When Sc5FeSe6 (space group P-31m) (on the lattice of Sc5FeTe6) is calculated with PBEsol+SOC, the N(E) within ~0.4 eV of E_F is 0.923 states/eV per atom, the largest local magnetic moment (spin contribution) is 2.957 Bohr magnetons and the largest single-atom μ_orb (magnitude) is 0.175 Bohr magnetons.
When Y4Fe4BC3 (space group I4mm) is calculated with HSE06, the N(E) within ~0.4 eV of E_F is 0.412 states/eV per atom and the mixing enthalpy with respect to P4/nmm YFeB and P4/nmm YFeC is 42.98 meV/atom.
We ran WC on Zr6CB5 (space group P4/mmm) and found that its N(E) within ~0.4 eV of E_F is 0.559 states/eV per atom.
When Mg3Ta2NbPt6 (space group Cmmm) is calculated with LDA, the N(E) within ~0.4 eV of E_F is 0.393 states/eV per atom and the mixing enthalpy with respect to P4/mmm MgTaPt2 and P4/mmm MgNbPt2 is -1.554 meV/atom.
When RuPtCuAl3 (space group I4/mmm) is calculated with PBEsol, the N(E) within ~0.4 eV of E_F is 0.249 states/eV per atom, the Hill shear modulus is 95.54 GPa, the isotropic Young's modulus in the Voigt–Reuss–Hill (VRH) scheme is 244.2 GPa, the maximum phonon frequency at Γ (simulation cell) is 381.8 cm-1, the Hill-averaged Poisson ratio is 0.278 and the polycrystalline longitudinal sound velocity is 5.821 km s⁻¹.
When Hf4SSe5Te2 (space group Pm) is calculated with rVV10, the N(E) within ~0.4 eV of E_F is 0.382 states/eV per atom.
We ran BLYP on Ta5Rh (space group P4/mmm) and found that its N(E) within ~0.4 eV of E_F is 0.844 states/eV per atom.
We ran M11-L on Hf3TaS6Te2 (space group C2/m) and found that its N(E) within ~0.4 eV of E_F is 0.399 states/eV per atom.
When Ba2Zn4Bi3P (space group C222) is calculated with HSEsol, the N(E) within ~0.4 eV of E_F is 0.251 states/eV per atom and the mixing enthalpy with respect to I4/mmm BaZn2Bi2 and I4/mmm BaZn2P2 is 31.67 meV/atom.
When HfTiV2Ge2 (space group I4mm) is calculated with SCAN+rVV10, the N(E) within ~0.4 eV of E_F is 0.530 states/eV per atom.
When FeIr5 (space group Cmmm) (under uniaxial strain of +2.4% in the [100] direction) is calculated with v2-sregTM, the N(E) within ~0.4 eV of E_F is 1.012 states/eV per atom and the largest local magnetic moment (spin contribution) is 2.836 Bohr magnetons.
When Ti4S5Te3 (space group P3m1) (under uniaxial strain of +2.4% in the [11-20] direction) is calculated with rVV10, the N(E) within ~0.4 eV of E_F is 0.585 states/eV per atom, the total energy per atom referenced to zero strain is 3.192 meV/atom and the longitudinal stress in uniaxial tension (+) or compression (−) is 1.940 GPa.
When LaYSc2Au4Ga4 (space group C2/m) is calculated with vdW-DF2, the N(E) within ~0.4 eV of E_F is 0.692 states/eV per atom.
We ran rMS-RPBEl on purple plague (AuAl2) (space group Fm-3m) and found that its N(E) within ~0.4 eV of E_F is 0.332 states/eV per atom.
When In6N3PAs2 (space group P31m) is calculated with AM05, the N(E) within ~0.4 eV of E_F is 0.146 states/eV per atom.
We ran LDA on La3SbBiAs (space group C2/c) (pressure: 0.5 GPa) and found that its N(E) within ~0.4 eV of E_F is 0.208 states/eV per atom.
When Nb6RhPt (space group Pm-3) is calculated with LDA, the N(E) within ~0.4 eV of E_F is 0.976 states/eV per atom, the Hill shear modulus is 90.45 GPa, the isotropic Young's modulus in the Voigt–Reuss–Hill (VRH) scheme is 240.3 GPa, the maximum phonon frequency at Γ (simulation cell) is 274.2 cm-1, the mixing enthalpy with respect to Pm-3n Nb3Pt and Pm-3n Nb3Rh is -1.487 meV/atom and the Hill-averaged Poisson ratio is 0.328.
When Ti10CdIn (space group C2/m) (-3% uniaxial strain along [100], other dimensions held) is calculated with LDA, the N(E) within ~0.4 eV of E_F is 1.357 states/eV per atom, the total energy per atom referenced to zero strain is 6.773 meV/atom and the longitudinal stress in uniaxial tension (+) or compression (−) is -4.472 GPa.
We ran MS-B86bl on TaVCu6Zn4 (space group I4/mmm) (under +1.2% shear between [110] and [001]) and found that its N(E) within ~0.4 eV of E_F is 0.487 states/eV per atom.
When VAuAl (space group Cmcm) is calculated with r2SCAN+D3(BJ)-ATM, the N(E) within ~0.4 eV of E_F is 0.528 states/eV per atom, the spin polarization near E_F is 41.86 % and the largest local magnetic moment (spin contribution) is 2.402 Bohr magnetons.
We ran r²SCAN on Nb9FeRu2 (space group C2/m) and found that its N(E) within ~0.4 eV of E_F is 0.642 states/eV per atom, its Hill shear modulus is 80.50 GPa, its isotropic Young's modulus in the Voigt–Reuss–Hill (VRH) scheme is 214.0 GPa, its maximum phonon frequency at Γ (simulation cell) is 265.5 cm-1, its mixing enthalpy with respect to P4/mmm Nb3Ru and P4/mmm Nb3Fe is 19.70 meV/atom and its Hill-averaged Poisson ratio is 0.329.
When CoRh3Si8 (space group P422) is calculated with MS2, the N(E) within ~0.4 eV of E_F is 0.306 states/eV per atom.
We ran r2SCAN+SOC on BaPtZn (space group Cmcm) and found that its N(E) within ~0.4 eV of E_F is 0.438 states/eV per atom.
When NbPt5 (space group P2/m) is calculated with PBEsol, the N(E) within ~0.4 eV of E_F is 0.782 states/eV per atom.
We ran optB86b-vdW on SrMg4 (space group Fmmm) and found that its N(E) within ~0.4 eV of E_F is 0.647 states/eV per atom.
When MnC2 (space group P6/mmm) (fixed MnB2 cell) is calculated with LDA, the N(E) within ~0.4 eV of E_F is 1.007 states/eV per atom and the largest local magnetic moment (spin contribution) is 1.414 Bohr magnetons.
When CrMoNi8 (space group P4/m) is calculated with PBEsol, the N(E) within ~0.4 eV of E_F is 1.214 states/eV per atom, the Hill shear modulus is 109.8 GPa, the isotropic Young's modulus in the Voigt–Reuss–Hill (VRH) scheme is 287.6 GPa, the maximum phonon frequency at Γ (simulation cell) is 282.9 cm-1, the mixing enthalpy with respect to I4/m CrNi4 and I4/m MoNi4 is 4.895 meV/atom and the Hill-averaged Poisson ratio is 0.310.
We ran HSE06 on HgBiSb (space group P3m1) and found that its N(E) within ~0.4 eV of E_F is 0.252 states/eV per atom, its maximum phonon frequency at Γ (simulation cell) is 136.0 cm-1 and its mixing enthalpy with respect to P-3m1 HgSb2 and P-3m1 HgBi2 is 1.203 meV/atom.
When LiIrBi2O6 (space group R3) is calculated with TM, the N(E) within ~0.4 eV of E_F is 0.496 states/eV per atom.
When Sc6Bi2SbS3 (space group C2/m) is calculated with r2SCAN+D3(BJ)-ATM+SOC, the N(E) within ~0.4 eV of E_F is 0.483 states/eV per atom.
When In2Y6Ga3Si (space group I4mm) is calculated with HSE12+SOC, the N(E) within ~0.4 eV of E_F is 0.487 states/eV per atom.
We ran PBEsol on Nb6C2ON3 (space group Cm) (+2.4% biaxial strain parallel to (001), zero out-of-plane strain) and found that its N(E) within ~0.4 eV of E_F is 0.164 states/eV per atom, its total energy per atom referenced to zero strain is 26.86 meV/atom and its mean in-plane stress σ_∥ (positive = tensile) is 14.76 GPa.